Simulation summary

La2PdCu3Al4 in C222, Fe substituting for Cu (4-fold site), 1 in 9 by HSE06 (remark: doubtful: it includes the strain energy of another functional's geometry) => ΔE_sub 1.0 eV
MoNi2Pt in I4/mmm, (100) surface plane, 9.3 Å thick film by PBEsol => theoretical bandgap energy 0.0 eV
Ga4GeSr2Zn3 in P-4m2, neutral O(i), 30-atom supercell, elemental reference states by N12 (remark: doubtful: it includes the strain energy of another functional's geometry) => formation enthalpy -2.5 eV
Pd5Cu4 in I4/mmm by r2SCAN => lattice parameter a 8.116 Å, lattice constant c 3.692 Å, D_calc 10.74 g cm⁻³, mean NN distance 2.635 Å, smallest interatomic separation 2.633 Å
Ni2Si2Zr in I4/mmm by AM05 => N(E) within ~0.4 eV of EF 0.611 states/eV per atom
NTi, Rh(Ti), substituted fraction x = 1/16 by vdW-DF3-opt2 => N(E) within ~0.4 eV of EF 0.484 states/eV per atom
Pb6STe4Se in Cm by HSE06 => lattice parameter a 23.38 Å, length of lattice vector b 4.499 Å, β (conventional cell) 109.4 deg, average distance d_avg from Te to the 6 nearest atoms 3.241 Å, average distance d_avg from Se to the 6 nearest atoms 3.121 Å
bcc Fe in Im-3m, Sc substituting for Fe, 1 in 32 by PBEsol+DMFT => highest long-lived on-site d-electron moment in the paramagnetic (PM) phase 1.998 Bohr magnetons, largest equal-time local magnetic moment of any d shell 2.473 Bohr magnetons
InSb in P42/mnm, (100) surface, 11.9 Å film by GAM (remark: doubtful: it includes the strain energy of another functional's geometry) => surface energy γ 0.2 J m-2
CaPtGe in P31m, neutral Pt interstitial, 27-atom cell, from the pure elements by optB88-vdW (remark: doubtful: it includes the strain energy of another functional's geometry) => formation enthalpy 1.8 eV
pseudobrookite-type MgO5Ti2, W(Mg), substituted fraction x = 1/6 by HISS (remark: doubtful: differences from other cells or methods may come from unequal k-meshes, smearings or other settings) => highest spin moment of any atom 1.040 Bohr magnetons
Al2Te3 in Cc, (010) surface plane, 19.0 Å thick film by MGGAC => ionization energy 5.7 eV
Ti2RhPtCu2Al2 in P-4m2, neutral Cu vacancy (site 2 of 2), 32-atom cell, from the pure elements by PET-OMAD-S (machine-learned potential) => formation enthalpy 0.4 eV
Cu2GeS3 in Imm2, (010) surface plane, 22.1 Å thick film by r2SCAN => ionization energy 4.8 eV
Al4As8Ga3In in C2, neutral V(Al) (site 1 of 3), 32-atom supercell, elemental reference states by PET-MAD-S 1.6 (machine-learned potential) => formation enthalpy 4.0 eV
Au3Ag2Bi3 in P63/mcm by r2SCAN+SOC => N(E) within ~0.4 eV of EF 0.372 states/eV per atom
TaAs2 in I4/mmm by PET-OMat-S (machine-learned potential) => cell volume per atom 17 Å3/atom
LuCoH3 in Cmcm, (100) surface, 7.1 Å film by HSEsol => theoretical lowest direct bandgap 0.752 eV
orthorhombic CuGeO3, Sn(Cu), substituted fraction x = 1/6 by r2SCAN+rVV10 (remark: not the ground state; doubtful: the moment doesn't fit the electron count, so bands are partly filled on this k-mesh) => net spin magnetization integrated over the cell 3.167 Bohr magnetons, highest spin moment of any atom 0.555 Bohr magnetons
CoTa in P63/mmc by r2SCAN => N(E) within ~0.4 eV of EF 1.105 states/eV per atom
ordered HfS1.5Se0.5 in Pm by GW (G0W0@r2SCAN) => theoretical lowest direct bandgap 1.889 eV
Ga6In2N7Sb in Pm by HSE06 => N(E) within ~0.4 eV of EF 0.080 states/eV per atom
BeHg2SeTe3Zn in Pm by r2SCAN => bulk elastic modulus 48 GPa
Pt2SSe3 in P3m1, neutral H interstitial, 24-atom cell by r2SCAN+D3(BJ) => maximum change in position of a host atom 0.466 Å
CoNi2Si3V3 in P3m1, (11-20) surface plane, 5.6 Å thick film by r2SCAN => surface energy γ 1.7 J m-2
Co3Sc2Ta in P4/mmm by MACE-MPA-0 (machine-learned potential) => cell volume per atom 15 Å3/atom
ordered Sn0.25Si0.75O2 in C2, neutral V(Si) (site 1 of 2), 24-atom supercell by HSE06@PBE => theoretical energy of the lowest unoccupied state relative to the highest occupied state 2.160 eV, net spin magnetization integrated over the cell 4 Bohr magnetons, highest spin moment of any atom 0.559 Bohr magnetons
Co4FeNi8 in C2/m, (100) surface plane, 11.6 Å thick film by LDA => N(E) within ~0.2 eV of EF 1.249 states/eV per atom, spin polarisation of the electronic states near the Fermi level -75.16 %, highest spin moment of any atom 2.556 Bohr magnetons
LiSnBr3 in P21/m by PBEsol => enthalpy of formation -1.2 eV atom⁻¹
ZnIn2Se4 in P3m1, sheet, 1 layer by PET-OMat-S+D3(BJ) (machine-learned potential) => enthalpy of formation -0.4 eV atom⁻¹
L12 InNi3, Mn(In), substituted fraction x = 1/8 by optB86b-vdW => N(E) within ~0.4 eV of EF 1.128 states/eV per atom, net spin magnetization integrated over the cell 8.195 Bohr magnetons, highest spin moment of any atom 2.833 Bohr magnetons
ordered Sr0.25Ca0.75Zn2 in Cm, neutral N(i), 36-atom supercell by HSE06 => N(E) within ~0.4 eV of EF 0.400 states/eV per atom